Computed values

- Co2GeMg2 (space group P4/mbm): HSE N(E) within ~0.4 eV of EF 0.269 states/eV per atom, electron spin polarization in an energy window around EF -8.54 %, largest single-site spin moment (m_max) 1.868 Bohr magnetons